1. interstitial-type H defect near the interface of an orthorhombic Hf0.5Zr0.5O2(100) layer on non-crystalline SiO2, depth of 6.4 Å in amorphous SiO2 from interface 1, 1 O neighbor(s) in charge state +1, 1 Si neighbor(s) in charge state -1: DFT-r2SCAN (remark: one site in one model; its depth differs with its charge; the same calculation in HSE06 missed its lab check) defect charge transition energy (+1/-1) above the valence band edge of orthorhombic Hf0.5Zr0.5O2 3.45 eV